Relaxed structures from a DFT study of the reaction NH3* + F* → NH2* + HF* on Mo(321) precovered with 10.8 F per nm²

They can include metastable forms and reference structures, such as a clean host or a free molecule. Learned potentials proposed many of the starting structures, and made any amorphous part.

A slab (F12Mo66), relaxed in rev-vdW-DF2 with the first 30 atoms held:
78
Lattice="9.9571 0 0 -1.9914 11.1768 0 0 0 25" pbc="T T F"
Mo 0 0 6
Mo 7.966 1.863 6
Mo 5.974 3.726 6
Mo 3.983 5.588 6
Mo 1.991 7.451 6
Mo 0 9.314 6
Mo 2.987 0.532 6.841
Mo 0.996 2.395 6.841
Mo 8.961 4.258 6.841
Mo 6.97 6.121 6.841
Mo 4.978 7.983 6.841
Mo 2.987 9.846 6.841
Mo 5.974 1.065 7.683
Mo 3.983 2.927 7.683
Mo 1.991 4.79 7.683
Mo 0 6.653 7.683
Mo 7.966 8.516 7.683
Mo 5.974 10.379 7.683
Mo 8.961 1.597 8.525
Mo 6.97 3.46 8.525
Mo 4.978 5.322 8.525
Mo 2.987 7.185 8.525
Mo 0.996 9.048 8.525
Mo -0.996 10.911 8.525
Mo 3.983 0.266 9.366
Mo 1.991 2.129 9.366
Mo 0 3.992 9.366
Mo 7.966 5.854 9.366
Mo 5.974 7.717 9.366
Mo 3.983 9.58 9.366
Mo 6.994 0.814 10.212
Mo 5.002 2.677 10.212
Mo 3.012 4.539 10.212
Mo 1.02 6.402 10.212
Mo -0.972 8.265 10.213
Mo 6.994 10.128 10.212
Mo 0.047 1.305 11.094
Mo 8.012 3.167 11.093
Mo 6.021 5.031 11.094
Mo 4.03 6.893 11.095
Mo 2.038 8.756 11.095
Mo 0.047 10.619 11.095
Mo 4.996 0.016 11.849
Mo 3.003 1.878 11.849
Mo 1.012 3.741 11.849
Mo -0.98 5.603 11.849
Mo 6.987 7.467 11.849
Mo 4.995 9.33 11.849
Mo 7.936 0.401 12.743
Mo 5.944 2.265 12.743
Mo 3.952 4.127 12.743
Mo 1.959 5.99 12.743
Mo -0.031 7.852 12.742
Mo 7.935 9.715 12.742
Mo 1.022 1.167 13.523
Mo 8.987 3.028 13.522
Mo 6.996 4.892 13.523
Mo 5.005 6.756 13.525
Mo 3.014 8.618 13.525
Mo 1.022 10.482 13.525
Mo 3.98 1.517 14.373
Mo 1.989 3.38 14.373
Mo -0.002 5.243 14.372
Mo 7.962 7.105 14.372
Mo 5.971 8.968 14.373
Mo 3.98 10.832 14.373
F 9.042 1.246 14.65
F 7.055 3.113 14.654
F 5.062 4.974 14.653
F 3.072 6.837 14.653
F 1.08 8.7 14.653
F -0.91 10.563 14.652
F 5.182 0.808 15.903
F 3.189 2.668 15.903
F 1.201 4.534 15.901
F -0.791 6.397 15.9
F 7.175 8.258 15.902
F 5.179 10.119 15.902
